Within PBEsol+D3(BJ), Ba2TeO (P4/mmm) (remark: doubtful: it includes the strain energy of another functional's geometry) is found to have an alloy formation enthalpy from the Fm-3m parent compounds BaO and BaTe of 545.1 meV atom⁻¹.